| Compound | Case | Theory | Remark | Nuclear quadrupole coupling constant C_Q of ¹⁷O [MHz] | Quadrupolar asymmetry parameter η_Q |
|---|---|---|---|---|---|
| amorphous InGaZnO4 | O atom (bonded to 1 In and 2 Ga; 2.71 Å from the defect) at interstitial H (charge -1; as H on metal; nearest metals In at 2.1 Å, In at 2.1 Å, Zn at 2.7 Å, Ga at 2.7 Å and In at 2.7 Å) | r2SCAN | such values missed their lab check; a learned potential made the glass; usually not the lowest form at this charge | 4.93 | 0.39 |